{"compound": "Al3 Mn1 Ta2", "space_group": "R-3m, No. 166", "method": "r2SCAN", "B0 [GPa]": 161}
{"compound": "Ag3 Au5", "space_group": "Cmmm, No. 65", "method": "r2SCAN", "B0 [GPa]": 134}
{"compound": "Ba1 Lu2 S4", "space_group": "Pnma, No. 62", "method": "r2SCAN", "B0 [GPa]": 68}
{"compound": "YFeO3", "space_group": "P63/mmc", "method": "r2SCAN", "B0 [GPa]": 173}
{"compound": "Mg1 Os2 Ta1", "space_group": "Fm-3m, No. 225", "method": "r2SCAN", "B0 [GPa]": 245}
{"compound": "Pr2Mn2Co15", "space_group": "R-3m", "method": "r2SCAN", "B0 [GPa]": 143}
{"compound": "Mg4 Se3 Te1", "space_group": "R3m, No. 160", "method": "r2SCAN+rVV10", "B0 [GPa]": 47}
{"compound": "Fe13 O30 Ti7", "space_group": "P1, No. 1", "method": "r2SCAN", "B0 [GPa]": 198}
{"compound": "Ba1 P2", "space_group": "P2_1/c, No. 14", "method": "r2SCAN", "B0 [GPa]": 38}
{"compound": "Si4 Ti5", "space_group": "Pnma, No. 62", "method": "r2SCAN", "B0 [GPa]": 150}
{"compound": "Cd2 Hg2 Mg1 Te5", "space_group": "I-4m2, No. 119", "method": "r2SCAN+rVV10", "B0 [GPa]": 42}
{"compound": "Al1 Fe1 Mn1", "space_group": "P4/nmm, No. 129", "method": "r2SCAN", "B0 [GPa]": 108}
{"compound": "Mn1 Ni5", "space_group": "C2/m, No. 12", "method": "r2SCAN", "B0 [GPa]": 186}
{"compound": "Ni1 Rh1 Sr2", "space_group": "R3m, No. 160", "method": "r2SCAN", "B0 [GPa]": 26}
{"compound": "β-MnB", "method": "r2SCAN+rVV10", "B0 [GPa]": 277}
{"compound": "Co3 Cu3 O12 Te2", "space_group": "R-3, No. 148", "method": "r2SCAN+U", "B0 [GPa]": 163}
{"compound": "Co2 Mn3", "space_group": "R-3m, No. 166", "method": "r2SCAN", "B0 [GPa]": 123}
{"compound": "Sr2SnS4", "space_group": "Ama2", "method": "r2SCAN", "B0 [GPa]": 35}
{"compound": "Cl6 Cs2 Tc1", "space_group": "Fm-3m, No. 225", "method": "r2SCAN", "B0 [GPa]": 12}
{"compound": "N2 Sc1 Ti2", "space_group": "Immm, No. 71", "method": "r2SCAN", "B0 [GPa]": 181}
{"compound": "Al13 Mg16", "space_group": "I-43m, No. 217", "method": "r2SCAN", "B0 [GPa]": 55}
{"compound": "Cu1 Pd1 Ti4", "space_group": "P4/mmm, No. 123", "method": "r2SCAN", "B0 [GPa]": 143}
{"compound": "LaB2C", "space_group": "R-3m", "method": "r2SCAN", "B0 [GPa]": 142}
{"compound": "Al1 B2 Bi1 O6", "space_group": "C2, No. 5", "method": "r2SCAN", "B0 [GPa]": 29}